{"compound": "bare Cu(111) as against amorphous SiO2 with 4.1 × 10¹⁴ OH/cm²", "system": "initial uptake of isopropoxodimethylaluminium after the inhibitor acetylacetone (enol) (100 Pa; a layer with a one-molecule gap in each cell wherever it stays), precursor pressure of 10 Pa", "method": "transition-state theory on r²SCAN+rVV10 (no better than guessing on published processes)", "remark": "this method missed its lab check on sticking probabilities; first steps on ideal surfaces, not a film's selectivity; one patch of a glass that a learned potential made; the limits are for a further step that takes 1 s or no time; the reference surface relaxed to a lower form; the slab has a lower form; this approach missed its lab check on selectivity; uptake on Cu(111) is rough; uptake on SiO2 may be too high", "lower bound on log10(r_uptake on Cu(111) / r_uptake on SiO2) at 250 °C": -6.7, "lower bound on log10(r_uptake on Cu(111) / r_uptake on SiO2) at 350 °C": -8.6, "upper estimate of log10 of the uptake rate on Cu(111) relative to SiO2 at 250 °C": 0.0, "upper estimate of log10 of the uptake rate on Cu(111) relative to SiO2 at 350 °C": 0.0}